1. Mg₂(SO₄)S (P2₁2₁2₁): r²SCAN+rVV10 average volume per atom 13.0 Å3/atom